monoclinic hafnium(IV) oxide (space group P2_1/c, monoclinic), defect pair of a Sn-for-Hf substitution and a Si-for-Hf substitution (Sn_Hf–Si_Hf), most stable configuration of each charge state / r²SCAN (remark: not checked against measurements) / charge-state -2 relaxation volume, Fermi level pinned to the valence band edge 15.3 Å³ / Ω_rel for q = -2 with EF at the conduction-band minimum 13.6 Å³ / rate of change of the formation energy with equibiaxial tensile strain in (001), charge -2, Fermi level at the top of the valence band -201 meV/% / strain derivative of the defect formation energy under uniaxial tension along [100], charge state -2, Fermi level at the VBM -227 meV/%
alpha-aluminum(III) oxide (space group R-3c, rhombohedral), defect pair of a Cu interstitial defect and a Ca-for-Al substitution (Cu_i–Ca_Al), most stable configuration of each charge state / HSE (remark: not checked against measurements) / charge-state +1 relaxation volume, Fermi level pinned to the valence band edge 23.5 Å³ / Ω_rel for q = +1 with EF at the conduction-band minimum 31.7 Å³